Computed values

We ran SevenNet-l3i5+D3(BJ) (machine-learned potential) on RbBa₂TaO₅ [Immm] (+1.6% biaxial strain parallel to (010)) and found that its energy relative to the unstrained cell is 5.353 meV/atom and its mean in-plane stress, positive in tension is 2.911 GPa.

When Ga₂O₃ [Pbcn] (under uniaxial strain of -2% in the [001] direction) is calculated with DFT-r2SCAN, the energy relative to the unstrained cell is 3.690 meV/atom and the uniaxial stress, positive in tension is -6.369 GPa.

When ordered WS₁.₅Te₀.₅ [P3m1] (under uniaxial strain of -1% in the [11-20] direction) is calculated with vdW-DF2, the energy relative to the unstrained cell is 1.090 meV/atom and the uniaxial stress, positive in tension is -1.561 GPa.

We ran DFT-r2SCAN on InGaAl₄P₂As₄ [Cm] (+2% biaxial strain parallel to (100)) and found that its energy relative to the unstrained cell is 9.414 meV/atom and its mean in-plane stress, positive in tension is 3.201 GPa.